Simulation summary

1. zircon-type LuVO4 (I41/amd): r2SCAN density 6.29 g/cm³, energy above competing phases -195 meV/atom, cohesive energy 6.64 eV/atom [experiment: density = 6.23 g/cm³ (zircon type)]
2. CsNdS₂ (P6₃/mmc), (0001) facet: r2SCAN+rVV10 surface energy 0.53 J/m²
3. NbV₃O₈ (Cm): r2SCAN+U energy of formation -2.62 eV per atom
4. NdZr15O32 (P1): PBEsol (remark: 4f levels left out) calculated band gap 0.00 eV
5. CuAlSiSe₄ (I4̄): HSE06 complexity factor of the holes in HSE06 6.0, hole mass in HSE06, in the lightest direction 1.21 mₑ, hole mass in HSE06, in the heaviest direction 1.41 mₑ, least vertical distance from the holes' band to the next, near its edge, in HSE06 0.01 eV, assured complexity factor of the holes in HSE06 2.6, assured density-of-states mass of the holes in HSE06 2.36 mₑ
6. RhGe₁₅Te₈Se₈ (P1): HSE06 calculated band gap 0.67 eV
7. Y16Mo15SbO48 (P-1), (121) surface: r2SCAN+U surface energy 1.48 J/m²
8. Sc₂Mn₃Si (P6₃/mmc): r2SCAN elongation of the equilibrium shape 1, flatness of the equilibrium shape 1.019, share of the equilibrium shape on its main form of face 31 %, mean surface energy of the equilibrium shape 1.65 J/m², formation energy of a 5 nm particle -0.166 eV per atom, sphericity of the equilibrium shape 0.97
9. BaNdGaO₄ (P2₁2₁2₁): HSE06 (remark: 4f levels left out) calculated band gap 5.52 eV
10. Li₂Cu₃Ga (R3̄m), (022̄1) facet: r2SCAN work function 3.92 eV
11. Ag₂HgGeTe₂Se₂ (C2): r2SCAN+rVV10 density 6.50 g/cm³, energy above competing phases 36 meV/atom, cohesive energy 2.84 eV/atom
12. W₄Mo (I4/m), (210) facet: r2SCAN surface energy 3.63 J/m²
13. Ti₃AlN (P4/mbm): r2SCAN energy of formation -1.05 eV per atom
14. HgZn₃Te₄ (P4̄3m): HSE06 with spin-orbit coupling excess of the least direct gap over the band gap by HSE06 with spin-orbit coupling 0.00 eV, narrowing of HSE06's band gap by spin-orbit coupling 0.31 eV
15. DyPoBr (Pmmn): r2SCAN+rVV10 volume 35.9 Å³ per atom
16. orthorhombic CaGeO₃ perovskite, (111) facet: DD-RSH-CAM, as a correction to r2SCAN (remark: from the mean of two faces 0.5 eV apart; about 1.1 eV more on a face of like energy) ionisation energy by DD-RSH-CAM 7.76 eV, electron affinity by DD-RSH-CAM 2.44 eV
17. La₂Ir₅B₄ (Fmmm): r2SCAN net moment 0.00 μB per atom
18. VO₂(B) (C2/m), (001) facet: r2SCAN+U work function 6.20 eV [experiment: VO2 (P21/c): work function = 4.81 eV]
19. Sc6Mg2C (Fm-3m): PBEsol net moment 0.00 μB per atom
20. Ag₂Al₂SeS₃ (C2), point defect P_S: r2SCAN, against HSE06's band edges defect's donor level, below the conduction-band bottom 2.87 eV, defect's deepest level, from the nearer band edge 1.46 eV, dopant acceptor level above the valence-band top 1.46 eV
21. LaSbO (C2/m): r2SCAN volume 23.8 Å³ per atom
22. alpha-hexacelsian (BaAl₂Si₂O₈): r2SCAN density 3.28 g/cm³, energy above competing phases -46 meV/atom, cohesive energy 6.45 eV/atom [experiment: BaAl2Si2O8 (celsian, monoclinic, C2/c): density = 3.4 g/cm³]
23. MgNb₂B₆ (P6/mmm): r2SCAN volume 9.4 Å³ per atom
24. Ba₃Ti₃O₆(BO₃)₂ (P6̄2m): TASK calculated excess of the least direct gap over the band gap in TASK 0.36 eV